Simulation summary

At the r²SCAN level, SrPdPtGa₂ (space group No. 129) shows an occupation n_4d per Pd atom of 9.3, a centre of gravity of the occupied Pd 4d states with respect to the Fermi energy of -3.46 eV, an occupation n_5d per Pt atom of 9.1, a centre of gravity of the occupied Pt 5d states with respect to the Fermi energy of -3.50 eV, an occupation n_4s per Ga atom of 1.3 and a centre of gravity of the occupied Ga 4s states with respect to the Fermi energy of -6.56 eV.
According to r²SCAN, La₈Ge₅Si (space group No. 82) has an occupation n_4p per Ge atom of 3.0, a centre of gravity of the occupied Ge 4p states with respect to the Fermi energy of -1.44 eV, an occupation n_3p per Si atom of 3.0 and a centre of gravity of the occupied Si 3p states with respect to the Fermi energy of -1.45 eV.
At the r²SCAN level, Co₃NiAl₄ (space group No. 123) shows a N_3d(E_F) of Co in states/(eV·Co atom) of 0.37, a N_3d(E_F) of Ni in states/(eV·Ni atom) of 0.41 and a N_3p(E_F) of Al in states/(eV·Al atom) of 0.13.
According to r²SCAN, Na₂MnTi₂Se₆ (space group No. 12) has a density of states effective mass for electrons of 3.8 m_e, a CB effective density of states at room temperature of 1.9e+20 cm⁻³, an energy of the next same-spin conduction band above the lowest conduction band of 0.00 eV, a separation between the spin-up and spin-down conduction band minima of 0.03 eV, an effective mass of holes of 0.55 m_e and a valence-band density-of-states effective mass of 1.5 m_e.